First-principles data

PBEsol ΔSCF on r2SCAN+rVV10 geometries predicts that a surface F atom (bonded to 2 Hf; 0.2 Å below the adsorbate-free surface's top heavy atom) beside intact adsorbed ZrCp(NMe2)3 on fluorinated monoclinic HfO2(-111) surface (18.3 F/nm²) (coverage 0.76 per nm²) (remark: its lab check passed, but had no case like this; the surface is metastable, as it has a lower form; partly dissociated, with a bond stretched by over 18%; a bond of the surface opens) has a binding energy E_b of the fluorine 1s level with respect to the vacuum level of the surface without adsorbates (calibrated to one measured line) of 692.39 eV.

optB86b-vdW on r2SCAN geometries gives a nickel substitutional on nitrogen (Ni_{N}) in VN (space group P-6m2, hexagonal) (remark: not checked against measurements) a defect formation energy of dissolved Ni, chemical potentials set by bulk Ni and N2 of 7.58 eV.

DFT-r2SCAN gives an extra Ge atom in amorphous SiO2 with one OH group to six Si (charge 0, mean over cells' lowest sites) (remark: this method missed its lab check; the glass is a bond-switching model) a nearest-neighbor distance of Ge of 1.74 Å.

LAK on r2SCAN geometries gives a Zn atom (bonded to 4 O; 3.65 Å from the defect) at interstitial H (charge +1; as a hydroxyl; nearest metals Ga at 2.4 Å, Ga at 2.5 Å, Zn at 2.6 Å, Zn at 2.7 Å and Ga at 2.9 Å) in a-InGaZnO (In:Ga:Zn = 1:3:6) (remark: such values missed their lab check; a learned potential made the glass) a C_Q (e²qQ/h) of ⁶⁷Zn of 24.4 MHz.

rev-vdW-DF2 gives an ordered monolayer of the phosphonic acid C8H19O3P (R-PO(OH)2 → RPO3H* + ½ H2, R = octyl) on adsorbate-free TiC(100) (4.29 molecules per nm², 2 per cell) (remark: this kind of calculation missed its lab check; such changes were mostly too negative) a coating-induced work function change of -0.22 eV.

DFT-HSE06 predicts that the carbon–nitrogen complex (CGe–NGe) in Ge-I (net spin 1 μB at charge 0 and 0 μB at charge -1) (remark: such barriers missed their lab check, and real ones can be far lower) has an E_b,n (classical, CC diagram, q = 0 before capture) of 0.33 eV, a ΔE_b for e⁻ capture (Marcus), initial charge state 0 of 0.21 eV and a Marcus hole-capture barrier, q = -1 of 0.11 eV.

DFT-HSE06 predicts that a rhenium substitutional on yttrium (ReY) in trigonal YOF (with the pure elements as reservoirs) (remark: a hybrid suits this metal reservoir poorly; not checked against measurements) has a ΔH_f (E_F = E_VBM + E_g/2) of 8.66 eV, an energetically most favorable charge state, Fermi level halfway between VBM and CBM of 2 e, a defect formation energy of the +4 charge state for E_F at the valence band edge of -0.90 eV, a defect formation energy of the +3 charge state for E_F at the valence band edge of 0.13 eV, a defect formation energy of the +2 charge state for E_F at the valence band edge of 2.02 eV and a defect formation energy of the +1 charge state for E_F at the valence band edge of 5.81 eV.

DFT-HSE06 gives interstitial O near the interface of SiO2 on Si0.5Ge0.5(001) strained to Si (1.7 Å into the Si0.5Ge0.5 from interface 1, bonded to 2 Si at charge 0, bonded to 3 Si at charge -2) (remark: one site in one model; its depth differs with its charge) a spin-only total magnetic moment of the supercell, charge state -2 of 0.00 μB, a d_min of the O atom (bond to Si, q = -2) of 1.827 Å and an IAO-based partial atomic charge on O at total charge -2 of -0.92 e.

HSE06-D3(BJ)//r2SCAN+rVV10 predicts that the etch step (*Si)2SiCl2 + F2(g) → (*Si)SiCl2F + *SiF (F2 breaking the Si-Si back bond; once the site has reacted with 1 Cl2) on Si(111):Cl with one Cl per top Si (1.15 nm² cell) (remark: not checked against measurements; an adsorbed atom starts beneath the surface; includes the strain of a crowded layer) has a pre-reaction adsorption energy, negative for a bound state of 0.00 eV.

HSE06 on r2SCAN geometries gives an In atom (bonded to 6 O; 3.09 Å from the defect) at interstitial H (charge -1; as H on metal; nearest metals In at 1.9 Å, In at 1.9 Å, In at 3.1 Å, In at 3.3 Å and Zn at 3.4 Å) in amorphous In-Zn oxide (In:Zn = 5:1) (remark: such values missed their lab check, which had only other elements; a learned potential made the glass; usually not the lowest form at this charge) a ¹¹⁵In quadrupolar coupling constant C_Q of -137 MHz.

DFT-r2SCAN gives an In atom (neighbours O at 2.08, 2.12, 2.29 and 2.33 Å; nearest metal Ga at 3.09 Å; 3.02 Å from the defect) with the most spin in its sphere at an O vacancy holding one H (charge 0; as H on metal; the missing O was bonded to 1 In and 2 Ga; nearest metals Ga at 1.7 Å, Ga at 2.1 Å, In at 3.0 Å, Ga at 3.2 Å and Ga at 3.3 Å) in amorphous In-Ga-Zn oxide (In:Ga:Zn = 1:4:1) (remark: a learned potential made the glass; it may ionize in a larger cell; this form is never the stable one in HSE06) a spin-up minus spin-down s-electron count in the atomic PAW sphere of 0.221 electrons, a p spin population ρ_p inside the atom's PAW sphere of 0.077 electrons and a net spin of d character in the atom's projector augmented-wave sphere of 0.001 electrons.

DFT-r2SCAN gives an O atom (of a hydroxyl; neighbours Ga at 1.96 Å (which has 5 O), In at 2.26 Å (6 O), In at 2.26 Å (6 O); H at 1.004 Å; 1.0 Å from the defect) at interstitial H (charge +1; as a hydroxyl; nearest metals Ga at 2.5 Å, Ga at 2.5 Å, Zn at 2.6 Å, In at 2.7 Å and In at 2.7 Å) in a-InGaZnO (In:Ga:Zn = 2:1:2) (remark: not checked against measurements; a learned potential made the glass; includes a lasting rearrangement of the glass; without the cell's charged background, about 0.2 eV higher per unit of positive charge; with the core hole its sign may differ) a ΔE_B(O 1s, initial state) with respect to the pristine-film O average of 1.06 eV and an initial-state ΔBE(O 1s) vs. the same atom without the defect of 1.32 eV.